DFT results

Q: What does PET-OMAD-S+D3(BJ) (machine-learned potential) give for rhombohedral Tl₂CaO₂ in R3̄m, No. 166?
A: The B0 is 56 GPa.

Q: What does HSE06 give for hexagonal ZnCuHf₄N₂ in P6̄m2, No. 187?
A: The E_form is -0.91 eV/atom.

Q: What does HISS give for tetragonal Al₃Rh₂Mn in P4/mmm, No. 123 (biaxial ε∥ = +0.75%, (001) plane)?
A: The total magnetic moment per atom is 0.54 μB per atom.

Task: estimate the r2SCAN+rVV10 result for hexagonal Ti₆SeO₅ in P6̄2m, No. 189 (biaxial ε∥ = +1%, (101̄0) plane).
Answer: average volume per atom 10.9 Å^3/atom

Task: estimate the HSE06 result for tetragonal CuAuIn₄ in I422, No. 97 (remark: without LO-TO splitting).
Answer: ω_max(Γ) 171 1/cm

Q: What does HLE16 give for trigonal Cu₃NaS₂ in P3̄m1, No. 164?
A: The calculated direct band gap is 3.135 eV.

Task: estimate the PET-OMat-S (machine-learned potential) result for tetragonal Au₃YP in P4mm, No. 99.
Answer: lowest Γ-point phonon frequency excluding acoustic modes (imaginary reported as negative) 47.98 1/cm

Task: estimate the PBEsol result for tetragonal AlLuY₂O in P4/mmm, No. 123.
Answer: E_form -1.42 eV/atom